When Ge–Si bond cleavage in Ge(SiH3)2(OH)-SiH3 (a cluster model of SiGe) by NH2O⁻ in aqueous solution (microsolvated by 3 extra waters, 1 mol/L etchant, associative route) is calculated with r2SCAN-D4/SMD//B3LYP-D4 (remark: this method missed its lab check; no saddle was found, so a constrained structure stands in for it), the Gibbs free energy change ΔG on going from the separated reactants to the second TS (Ge–Si scission) at 25 °C is 92.0 kJ/mol.
We ran r2SCAN with half a core hole on an O atom (neighbours Ga at 1.80 Å (which has 4 O), In at 2.17 Å (5 O), In at 2.29 Å (5 O)) in amorphous InGaZnO4 with a low mass density of 4.75 g cm⁻³ (melt-quench model no. 6, without defects, 1 eV smearing, energy calibration from the experimental ZnO peak position) (remark: such values missed their lab check; a learned potential made the glass) and found that its O K-edge XANES onset energy at σ = 0.25 Mb is 531.15 eV, its centre of gravity of the oxygen K-edge X-ray absorption spectrum over 528–548 eV is 538.54 eV, its position of the 1st of 3 absorption peaks at the O K edge is 533.3 eV, its O K-edge photoabsorption peak location (no. 2 of 3) is 539.0 eV and its O K-edge absorption peak energy (3rd of 3 peaks) is 543.4 eV.